Calculated properties

(0001) face of ruthenium with 25% of its hcp hollows filled by oxygen in a 2×2 superstructure, surface Ru atom (bonded to 9 Ru, and to C of the adsorbate; 1.1 Å below the adsorbate-free surface's top heavy atom) beside reacted CF (split into CO (with O from the slab, on Ru) and F (on Ru)), coverage 0.99 per nm² by RPBE ΔSCF on r²SCAN+rVV10 geometries (remark: its lab check passed, but had no case like this; other products may be lower) → E_B(Ru 3d5/2) (E_F = 0, calibrated to one experimental line) 279.85 eV, binding energy offset of the ruthenium 3d5/2 photoemission peak from the substrate's own peak -0.15 eV